PaS2I in Pmmn
functional: HSE06 hybrid DFT
calculated band gap: 1.55 eV

RbAuSe₂S in C2/c
functional: HSE06 hybrid DFT
calculated band gap: 2.10 eV

Ca₄AmN₅ in I4/m
functional: r2SCAN meta-GGA
calculated band gap: 0.00 eV

PbCrOsO₆ in P312
functional: HSE06 hybrid DFT
calculated band gap: 0.72 eV

Mg₂AuInSe₄ in I4̄2m
functional: HSE06 hybrid DFT
calculated band gap: 1.61 eV

GaHCl₂ in C2/c
functional: HSE06 hybrid DFT
calculated band gap: 6.19 eV

TlMnCl₃ in Pnma
functional: r²SCAN+U
calculated band gap: 4.57 eV

C₈H₁₁Br₃Ti in P1̄
functional: HSE06 hybrid DFT
calculated band gap: 3.30 eV